According to r2SCAN with independent particles and HSE06's gap, at long wavelengths, AgZn₂BO₄ (space group I4̄2m, #121) (gap: HSE06, wavelength: 589, thickness: 500) has a zero-frequency IPA refractive index n(0) of 1.97 and a Δn(ω→0) in the IPA of 0.034.
According to r2SCAN with independent particles and r2SCANh's gap, at long wavelengths, Mg₈Cd₁₅SnS₂₄ (space group P1, #1) (gap: own, wavelength: 589, thickness: 500) has a zero-frequency IPA refractive index n(0) of 2.21 and a Δn(ω→0) in the IPA of 0.014.